DFT results

Compound & Symmetry & Theory & Density [g/cc] & Energy above the lowest-energy combination of other phases [meV atom⁻¹] \\
\hline
gallium selenide (Ga2Se5) & No. 87 & vdW-DF-cx & 5.31 & 17 \\